BBB* → B2* + B* on Rh(211); r2SCAN+rVV10//rev-vdW-DF2 (remark: not checked against measurements; the surface itself rearranges; the slab's lower magnetic state isn't used); ΔE_rxn (species adsorbed separately) -0.43 eV
In-Ga-Zn oxide (amorphous, 1:1:2 metal atomic ratio), Zn atom (bonded to 4 O; 3.26 Å from the defect) at interstitial H (charge -1; as a hydroxyl; nearest metals Zn at 2.4 Å, Zn at 2.5 Å, In at 2.7 Å, Zn at 2.8 Å and Zn at 3.3 Å); r2SCAN (remark: not checked against measurements; a learned potential made the glass; metals trap two of the electrons, and in HSE06 such forms are almost never as stable as charge +1; includes a lasting rearrangement of the glass; without the cell's charged background, about 0.2 eV higher per unit of positive charge; with the core hole its sign may differ); Zn 1s binding energy shift without final-state effects, relative to the Zn average in the defect-free film -0.07 eV; initial-state chemical shift of the Zn 1s XPS binding energy from the same atom's defect-free value -0.02 eV